Simulation summary

Crystal, Symmetry, System, Method, Remark, ⁶⁹Ga A-tensor eigenvalue of least magnitude [MHz], Intermediate-magnitude principal value of the ⁶⁹Ga hyperfine tensor [MHz], Largest-magnitude principal value of the ⁶⁹Ga hyperfine tensor [MHz]
ZB gallium(III) arsenide, -, "Si_As–V_As, charge -1, spin 1/2, about C1 symmetry, nucleus: Ga with 4 As at 2.45 to 2.46 Å, 4.13 Å from the atom with the most spin", DFT-HSE06, this charge is never the stable one; the isotropic part lacks core polarization, 141, 143, 160
wurtzite gallium(III) nitride, P63mc, "Be_Ga–V_N, charge +1, spin 1/2, about C3v symmetry, nucleus: Ga with 3 N at 1.90 to 1.91 Å, with the most spin, mean of 3 alike", DFT-HSE06, this charge is never the stable one; the isotropic part lacks core polarization, 122, 123, 228
hafnium zirconate, Pc, "Ga_Hf–W_Hf, polar orthorhombic phase, Hf and Zr in alternate (001) planes, charge -1, spin 1, about C1 symmetry, nucleus: Ga with 5 O at 1.94 to 2.09 Å, part of the defect, 3.65 Å from the atom with the most spin", DFT-HSE06, the isotropic part lacks core polarization, 31.6, 31.7, 34.6
indium gallium zinc oxide, P2/m, "Mg_Zn–W_In, Ga and Zn ordered in rows, charge +2, spin 1/2, on the In site with 6 O at a mean 2.19 Å, about C1 symmetry, nucleus: Ga with 5 O at 1.85 to 2.11 Å, 3.63 Å from the atom with the most spin", DFT-HSE06, sensitive to the k-mesh; the isotropic part lacks core polarization, 26.2, 26.3, 30.5
monoclinic gallia, -, "Ca_Ga–In_Ga, charge 0, spin 1/2, on the Ga site with 6 O at a mean 2.00 Å and the Ga site with 6 O at a mean 2.00 Å, about C1 symmetry, nucleus: Ga with 4 O at 1.81 to 1.90 Å, 1.9 Å from the atom with the most spin", DFT-HSE06, the isotropic part lacks core polarization, -70.7, -75.6, -77.7